Calculated properties

Q: What does PBE0-D3(BJ) give for the gas-phase reaction SiH3F → SiH2F + H?
A: The r(Si-H), leaving ligand, reactant geometry is 1.481 Å, the overall Wiberg-Mayer bond order between the leaving ligand and the rest of the complex is 0.93, the relaxed force constant of the breaking bond is 290 N/m, the sum of Bader atomic charges over the leaving ligand in the reactant is -0.67 e and the non-ZPE-corrected dissociation energy to fragments in their unrelaxed geometries is 392 kJ/mol.

Task: estimate the PBE0-D3(BJ) result for the gas-phase reaction SiH3(OSiH3) → SiH2(OSiH3) + H.
Answer: r(Si-H), leaving ligand, reactant geometry 1.486 Å, overall Wiberg-Mayer bond order between the leaving ligand and the rest of the complex 0.92, relaxed force constant of the breaking bond 280 N/m, sum of Bader atomic charges over the leaving ligand in the reactant -0.68 e and non-ZPE-corrected dissociation energy to fragments in their unrelaxed geometries 387 kJ/mol

Task: estimate the PBE0-D3(BJ) result for the gas-phase reaction SiH3 → SiH2 + H.
Answer: r(Si-H), leaving ligand, reactant geometry 1.485 Å, overall Wiberg-Mayer bond order between the leaving ligand and the rest of the complex 0.98, relaxed force constant of the breaking bond 282 N/m, sum of Bader atomic charges over the leaving ligand in the reactant -0.67 e and non-ZPE-corrected dissociation energy to fragments in their unrelaxed geometries 339 kJ/mol